Computed values

EAM (force field) run on Fe7Ni [Pmmm] finished: B_0 = 164 GPa